First-principles data

- Si-I, Co on a lattice site, charge 0, spin 1/2, about C3v symmetry, nucleus: Si with 4 Si at 2.35 to 2.38 Å, 3.81 Å from the atom with the most spin, mean of 6 alike: DD-PBE0 on HSE06 geometries (remark: not fully relaxed; may be spin-contaminated; the isotropic part lacks core polarization) ²⁹Si isotropic hf coupling (A$_{xx}$ + A$_{yy}$ + A$_{zz}$)/3 1.59 MHz, ²⁹Si dipolar hyperfine coupling T (A∥ = a$_{iso}$ + 2T) 0.96 MHz